| compound | space group | method | electronic density of states at the Fermi level N(EF) [per eV per atom] |
|---|---|---|---|
| Ba2Ir3Sn4Zn | No. 115 | r2SCAN | 0.69 |
| GaIn5Mg | No. 123 | r2SCAN | 0.41 |
| Cr2P3Ti | No. 6 | r2SCAN | 0.49 |
| Sc2Mn12P7 | P-6 | r2SCAN | 0.46 |
| GdLaS2 | No. 166 | r2SCAN | 0.53 |
| InSn3Sr3 | No. 12 | r2SCAN | 0.29 |
| Fe3Ga9Y2 | No. 63 | r2SCAN | 0.38 |
| Ca2AgZn4Al3 | P-4m2 | r2SCAN | 0.44 |
| CaMnGa3 | I-4m2 | r2SCAN | 0.28 |
| Ga9Hf2Y | No. 123 | r2SCAN | 0.30 |
| Au7Sb3 | No. 71 | r2SCAN | 0.38 |
| SbSe4Sn | No. 12 | r2SCAN+rVV10 | 0.32 |